HSE06 run on ReSTe in #187 finished: theoretical bandgap energy = 0.00 eV
M06-HF run on AlGaN₂ in #160, biaxially strained by -0.8% in the (0001) plane (remark: doubtful: the k-points may have missed a band edge, or a crossing of bands) finished: theoretical bandgap energy = 10.20 eV
r2SCAN run on TaO in P4/nmm, on the lattice of VO finished: electronic density of states near the Fermi level (within about 0.2 eV) = 0.343 states/eV per atom, ⟨vF⟩ = 7.188 10⁵ m/s
PBEsol+D3(BJ) run on zinc-blende cadmium(II) telluride in #216, +3% axial strain in the [110] direction finished: E_strained − E_unstrained = 3.419 meV per atom, uniaxial tensile stress (negative in compression) = 1.119 GPa